Simulation summary

| crystal | symmetry | system | functional | remark | formation energy E_f [eV] |
|---|---|---|---|---|---|
| Pt2Mo-type VNi2 | - | neutral vanadium on the Ni site, 27-atom supercell, Ni-rich conditions | LDA | doubtful: it includes the strain energy of another functional's geometry | 1.64 |
| Ag3In | P-3m1 | neutral Ag vacancy (next to 9 Ag and 3 In), 36-atom cell, Ag-rich | LDA | doubtful: it includes the strain energy of another functional's geometry | 1.00 |
| TaNbC2 | P-6m2, No. 187 | neutral Nb-site vacancy, 32-atom simulation cell, with respect to the elemental phases | PBEsol | - | 4.94 |
| ScNbInC | P-6m2, No. 187 | neutral C-site vacancy, 32-atom simulation cell, with respect to the elemental phases | PBE | doubtful: it includes the strain energy of another functional's geometry | 2.75 |
| Li2TaNbO6 | R3, No. 146 | neutral interstitial O, 40-atom simulation cell, with respect to the elemental phases | PBEsol | - | 1.53 |
| TaZrS4 | P2/m | neutral Ta-on-Zr antisite, 24-atom cell, from the pure elements | PBE+rVV10L | doubtful: it includes the strain energy of another functional's geometry | 1.58 |
| zinc blende cadmium(II) oxide | - | neutral O-site vacancy, 32-atom supercell, O-rich conditions | SevenNet-0 (machine-learned potential) | - | 2.55 |
| Fe2VN3 | P3m1, No. 156 | neutral interstitial C, 24-atom simulation cell, with respect to the elemental phases | LDA | doubtful: it includes the strain energy of another functional's geometry | 2.77 |
| WMoAl10 | P312 | neutral Al vacancy (site 2 of 5), 36-atom cell, from the pure elements | LDA | doubtful: it includes the strain energy of another functional's geometry | 2.20 |
| Hf3Sn3N8 | R-3m | neutral N vacancy (next to 2 Hf and 2 Sn), 28-atom cell, from the pure elements | PBEsol | - | 1.65 |
| Ga2Al3As5 | Cm, No. 8 | neutral As on the Ga site (site 2 of 2), 30-atom simulation cell, with respect to the elemental phases | SevenNet-0+D3(BJ) (machine-learned potential) | - | 1.41 |
| m-zirconium dioxide | - | neutral O-site vacancy (4-fold site), 24-atom supercell, O-rich conditions | PBEsol | doubtful: it includes the strain energy of another functional's geometry | 6.25 |
| SbAlSe3 | P3m1, No. 156 | neutral Se-site vacancy (next to 3 Sb), 35-atom simulation cell, with respect to the elemental phases | PBE+D3(BJ) | - | 1.52 |
| Na6Cl5I | Cmmm, No. 65 | neutral Na-site vacancy (site 1 of 4), 24-atom simulation cell, with respect to the elemental phases | SevenNet-0+D3(BJ) (machine-learned potential) | - | 3.12 |
| IrCo2Ni3Al6 | I4/mmm | neutral Al vacancy (14-fold site), 24-atom cell, from the pure elements | LAK | doubtful: it includes the strain energy of another functional's geometry | 2.64 |
| HZO (HfZrO4) | I41/a, No. 88 | neutral interstitial Zr, 24-atom simulation cell, with respect to the elemental phases | WC | doubtful: it includes the strain energy of another functional's geometry | 2.66 |
| delta-WN | P-6m2 | neutral N vacancy, 36-atom cell, W-rich | MACE-MPA-0 (machine-learned potential) | - | 0.94 |
| Zr2Ti3 | Cm | neutral Zr-on-Ti antisite (site 4 of 6), 30-atom cell, Ti-rich | MACE-MPA-0 (machine-learned potential) | - | -0.06 |
| boron nitride (BN) | - | neutral N-site vacancy in a sheet, 32-atom supercell, N-rich conditions | r2SCAN | - | 8.24 |
| MoNbTe4 | P-6m2, No. 187 | neutral Te on the Mo site, 24-atom simulation cell, with respect to the elemental phases | rev-vdW-DF2 | - | 3.57 |
| SnSi2Ge3 | P3m1 | neutral Sn-on-Ge antisite (site 2 of 6), 48-atom cell, from the pure elements | PET-OMat-S (machine-learned potential) | - | 0.23 |
| AlGa5Se3S3 | - | neutral Se on the Ga site (next to 1 Al, 2 S and 1 Se) in a sheet, 36-atom simulation cell, with respect to the elemental phases | PBEsol | - | 2.03 |
| In3GaAl2N6 | P3m1, No. 156 | neutral Al on the In site (site 2 of 3), 36-atom simulation cell, with respect to the elemental phases | PBEsol | - | -3.24 |
| Li6O2ClBr | P4/mmm, No. 123 | neutral Br on the Cl site, 40-atom simulation cell, with respect to the elemental phases | r2SCAN | - | 0.57 |
| TaWS2Se2 | P3m1 | neutral Ta-on-W antisite, 24-atom cell, from the pure elements | PBE+rVV10L | doubtful: it includes the strain energy of another functional's geometry | -0.77 |
| niobium diselenide (NbSe2) | P63/mmc, No. 194 | neutral Se-site vacancy, 24-atom supercell, Nb-rich conditions | optB86b-vdW | doubtful: it includes the strain energy of another functional's geometry | 1.09 |
| Bi2SbTe3 | P3m1, No. 156 | neutral Te on the Sb site (3-fold site), 36-atom simulation cell, with respect to the elemental phases | PET-OMat-S+D3(BJ) (machine-learned potential) | - | -0.22 |
| TaNbAl6 | Cmmm, No. 65 | neutral Ta on the Al site (site 2 of 3), 32-atom simulation cell, with respect to the elemental phases | PBEsol | - | 1.70 |
| A15 Nb3Ge | Pm-3n | neutral Nb vacancy, 32-atom cell, Ge-rich | MACE-MPA-0 (machine-learned potential) | - | 1.69 |
| Sn2GeSi | P3m1, No. 156 | neutral interstitial Ge, 32-atom simulation cell, with respect to the elemental phases | LAK | doubtful: it includes the strain energy of another functional's geometry | 3.11 |
| Y2TaNbO8 | C2 | neutral O interstitial, 24-atom cell, from the pure elements | r2SCAN | doubtful: it includes the strain energy of another functional's geometry | 1.66 |
| GeSi2 | P-1, No. 2 | neutral Ge on the Si site (site 4 of 4), 24-atom supercell, Ge-rich conditions | PBE | - | 0.08 |